Computed values

Calculations on the Cl adatom on freestanding monolayer 2H-WS2 under 2% biaxial tensile strain with rev-vdW-DF2 (remark: not checked against measurements) yield a binding energy of the free neutral atom to the sheet (positive if bound) of 0.96 eV.